formula & space group & method & result \\
\hline
Fe$_{6}$Pd$_{12}$N & R$\bar{3}$m & DFT (r2SCAN) & mean Bader effective charge Q$_{B}$ of Fe 0.88 e; mean Bader effective charge Q$_{B}$ of Pd -0.31 e; mean Bader effective charge Q$_{B}$ of N -1.59 e \\
Ba3Pt2InO9 & P63/mmc & DFT (r2SCAN) & mean Bader effective charge Q$_{B}$ of Ba 1.62 e; mean Bader effective charge Q$_{B}$ of Pt 1.65 e; mean Bader effective charge Q$_{B}$ of In 2.06 e; mean Bader effective charge Q$_{B}$ of O -1.13 e \\
C$_{18}$H$_{15}$NO$_{2}$ & P$\bar{1}$ & r2SCAN+rVV10 & mean Bader effective charge Q$_{B}$ of C 0.15 e; mean Bader effective charge Q$_{B}$ of H 0.06 e; mean Bader effective charge Q$_{B}$ of O -1.20 e; mean Bader effective charge Q$_{B}$ of N -1.27 e \\
Sr$_{2}$CuO$_{2}$(CO$_{3}$) & I4/m & r2SCAN+U & mean Bader effective charge Q$_{B}$ of Sr 1.63 e; mean Bader effective charge Q$_{B}$ of Cu 1.10 e; mean Bader effective charge Q$_{B}$ of C 2.36 e; mean Bader effective charge Q$_{B}$ of O -1.34 e \\
SrIn2Ga2 & I4/mmm & DFT (r2SCAN) & mean Bader effective charge Q$_{B}$ of Sr 1.40 e; mean Bader effective charge Q$_{B}$ of In -0.18 e; mean Bader effective charge Q$_{B}$ of Ga -0.52 e \\
Ba$_{3}$SrSn$_{12}$ & Pmm2 & DFT (r2SCAN) & mean Bader effective charge Q$_{B}$ of Ba 1.24 e; mean Bader effective charge Q$_{B}$ of Sr 1.40 e; mean Bader effective charge Q$_{B}$ of Sn -0.43 e \\
Ba$_{2}$RhN$_{2}$ & I4/mmm & DFT (r2SCAN) & mean Bader effective charge Q$_{B}$ of Ba 1.37 e; mean Bader effective charge Q$_{B}$ of Rh 0.04 e; mean Bader effective charge Q$_{B}$ of N -1.39 e \\
Ni$_{2}$Cu$_{8}$Au & C2/m & DFT (r2SCAN) & mean Bader effective charge Q$_{B}$ of Ni -0.06 e; mean Bader effective charge Q$_{B}$ of Cu 0.09 e; mean Bader effective charge Q$_{B}$ of Au -0.57 e \\
Ba$_{2}$MgS$_{3}$ & Pnma & r2SCAN+rVV10 & mean Bader effective charge Q$_{B}$ of Ba 1.47 e; mean Bader effective charge Q$_{B}$ of Mg 1.66 e; mean Bader effective charge Q$_{B}$ of S -1.53 e \\
Tl2ReI2Cl4 & C2/m & r2SCAN+rVV10 & mean Bader effective charge Q$_{B}$ of Tl 0.73 e; mean Bader effective charge Q$_{B}$ of Re 1.56 e; mean Bader effective charge Q$_{B}$ of I -0.34 e; mean Bader effective charge Q$_{B}$ of Cl -0.58 e \\
BaZrSe$_{3}$ & C222$_{1}$ & r2SCAN+rVV10 & mean Bader effective charge Q$_{B}$ of Ba 1.55 e; mean Bader effective charge Q$_{B}$ of Zr 1.96 e; mean Bader effective charge Q$_{B}$ of Se -1.17 e \\
Na$_{3}$CeSc$_{2}$S$_{6}$ & C2/m & DFT (r2SCAN) & mean Bader effective charge Q$_{B}$ of Na 0.86 e; mean Bader effective charge Q$_{B}$ of Ce 1.86 e; mean Bader effective charge Q$_{B}$ of Sc 1.90 e; mean Bader effective charge Q$_{B}$ of S -1.37 e \\
Mg$_{2}$ICl$_{3}$ & P$\bar{3}$m1 & r2SCAN+rVV10 & mean Bader effective charge Q$_{B}$ of Mg 1.73 e; mean Bader effective charge Q$_{B}$ of I -0.78 e; mean Bader effective charge Q$_{B}$ of Cl -0.89 e \\
Sc4C2P & Cmcm & DFT (r2SCAN) & mean Bader effective charge Q$_{B}$ of Sc 1.62 e; mean Bader effective charge Q$_{B}$ of C -2.22 e; mean Bader effective charge Q$_{B}$ of P -1.95 e \\
Ag3Au8In & P2/m & DFT (r2SCAN) & mean Bader effective charge Q$_{B}$ of Ag 0.22 e; mean Bader effective charge Q$_{B}$ of Au -0.19 e; mean Bader effective charge Q$_{B}$ of In 0.88 e \\
LaMgSb$_{3}$ & Pbcm & r2SCAN+rVV10 & mean Bader effective charge Q$_{B}$ of La 1.51 e; mean Bader effective charge Q$_{B}$ of Mg 1.57 e; mean Bader effective charge Q$_{B}$ of Sb -1.03 e \\
Rh$_{3}$ZnGa$_{2}$ & P4/mmm & DFT (r2SCAN) & mean Bader effective charge Q$_{B}$ of Rh -0.62 e; mean Bader effective charge Q$_{B}$ of Zn 0.48 e; mean Bader effective charge Q$_{B}$ of Ga 0.69 e \\
Y3Pd7As4 & C2/m & DFT (r2SCAN) & mean Bader effective charge Q$_{B}$ of Y 1.79 e; mean Bader effective charge Q$_{B}$ of Pd -0.41 e; mean Bader effective charge Q$_{B}$ of As -0.62 e \\
Pt$_{4}$BiP & C2/m & DFT (r2SCAN) & mean Bader effective charge Q$_{B}$ of Pt -0.34 e; mean Bader effective charge Q$_{B}$ of Bi 0.96 e; mean Bader effective charge Q$_{B}$ of P 0.41 e \\
CaY$_{5}$In$_{4}$ & P4/mmm & DFT (r2SCAN) & mean Bader effective charge Q$_{B}$ of Ca 1.08 e; mean Bader effective charge Q$_{B}$ of Y 1.00 e; mean Bader effective charge Q$_{B}$ of In -1.52 e \\
BaCa$_{2}$Au & Immm & DFT (r2SCAN) & mean Bader effective charge Q$_{B}$ of Ba 0.95 e; mean Bader effective charge Q$_{B}$ of Ca 0.66 e; mean Bader effective charge Q$_{B}$ of Au -2.27 e \\
C7H7BF3KO & Pca21 & r2SCAN+rVV10 & mean Bader effective charge Q$_{B}$ of K 0.91 e; mean Bader effective charge Q$_{B}$ of H 0.05 e; mean Bader effective charge Q$_{B}$ of B 2.38 e; mean Bader effective charge Q$_{B}$ of C 0.01 e; mean Bader effective charge Q$_{B}$ of O -1.16 e; mean Bader effective charge Q$_{B}$ of F -0.86 e \\
Sb$_{4}$As$_{2}$Se$_{3}$ & C2/m & r2SCAN+rVV10 & mean Bader effective charge Q$_{B}$ of Sb 0.73 e; mean Bader effective charge Q$_{B}$ of As -0.44 e; mean Bader effective charge Q$_{B}$ of Se -0.68 e \\
C5H7AgO2 & P21/c & r2SCAN+rVV10 & mean Bader effective charge Q$_{B}$ of Ag 0.66 e; mean Bader effective charge Q$_{B}$ of H 0.04 e; mean Bader effective charge Q$_{B}$ of C 0.30 e; mean Bader effective charge Q$_{B}$ of O -1.23 e \\